## AlCl3 on unpassivated amorphous InGaZnO4, coverage 0.86 per nm², intact
HSE06-D3//r2SCAN+rVV10 results
remark: not checked against measurements; one small patch, and a learned potential made the glass
E_ads (vs. ½ Al2Cl6): -3.27 eV

## amorphous HfO2 with 6.7 OH per nm², reaction [I]* + HfCl4 → Cl* + [I]HfCl3* at a full inhibitor layer of iodoethane (bound by EtI → C2H5* + I*; 1.7 per nm²), less one molecule per cell,, 1.19 nm² cell
ωB97M-V//r2SCAN+rVV10 results
remark: not checked against measurements; in the adsorbed product the ligand only bridges to the surface; one patch of a glass that a learned potential made
ΔE_rxn (separated reactants → adsorbed products): -2.09 eV

## amorphous In-Ga-Zn oxide (In:Ga:Zn = 4:2:3), In atom (with a share of the trapped electrons; neighbours O at 2.10, 2.15, 2.17 and 2.29 Å; nearest metal Zn at 3.18 Å; 3.62 Å from the defect) at interstitial H (charge -1; as a hydroxyl; nearest metals Zn at 2.3 Å, Zn at 2.5 Å, Zn at 2.7 Å, In at 2.7 Å and In at 2.8 Å)
DFT (r2SCAN) results
remark: not checked against measurements; a learned potential made the glass; it may ionize in a larger cell; metals trap two of the electrons, and in HSE06 such forms are almost never as stable as charge +1; without the cell's charged background, about 0.2 eV higher per unit of positive charge; with the core hole its sign may differ
initial-state ΔBE(In 1s) vs. the In mean in the defect-free film: 0.32 eV
In 1s binding energy shift without final-state effects, relative to the same atom in the absence of the defect: 0.04 eV

## hydroxylated monoclinic ZrO2 (-111) surface with a bridging OH density of 4.5 nm⁻², reaction [C5H13O2Si]* + Hf(NMe2)4 → NMe2* + [C5H13O2Si]Hf(NMe2)3* (Hf(NMe2)4 = tetrakis(dimethylamido)hafnium) at a full inhibitor layer of trimethoxy(propyl)silane (bound by Si(nPr)(OMe)3 + H* → SiC5H13O2* + CH4O; 2.3 per nm²), 1.33 nm² cell, gas at 10 Pa
transition-state theory on optB88-vdW//r2SCAN+rVV10 results
remark: not checked against measurements; from a constrained structure, not a true saddle; the final products' energy is unknown; with estimated vibrations
log10 of the net rate per site in s⁻¹ at 150 °C, ignoring competing reactions: -47.2
log10 of the net rate per site in s⁻¹ at 250 °C, ignoring competing reactions: -39.7
log10 of the net rate per site in s⁻¹ at 350 °C, ignoring competing reactions: -34.7